Simulation summary

| formula | system | theory | remark | Al 2p3/2 binding energy (referenced to the vacuum level of the adsorbate-free surface, calibrated to one measured line) [eV] |
|---|---|---|---|---|
| Al$_{2}$O$_{3}$(0001) (α phase, clean surface) | surface Al atom (bonded to 5 O; 1.1 Å below the adsorbate-free surface's top heavy atom; one of 2 alike) beside reacted NF3 (split into NO (with O from the slab, with no bond to the surface) and 3 × F (on Al)), coverage = 0.73/nm2 | PBEsol ΔSCF on r2SCAN+rVV10 geometries | its lab check passed, but had no case like this; its calibration, in a metal, may not carry over; other products may be lower | 78.60 |